Crystal  Space group  System  Functional  Result
Ni4MnCo2Ru  P-4m2, #115  -  GGA-PBEsol  density of electronic states g(E) within roughly 0.2 eV on either side of the Fermi level 1.263 states/eV per atom; spin polarization near EF 4.33 %; highest spin moment of any atom 3.105 Bohr magnetons
SnGeSb2Te5  R3m, #160  (0001) plane strained biaxially by -3.6%, remaining dimensions unchanged  rev-vdW-DF2  total energy per atom referenced to zero strain 24.47 meV/atom; average in-plane stress (tensile positive) -3.495 GPa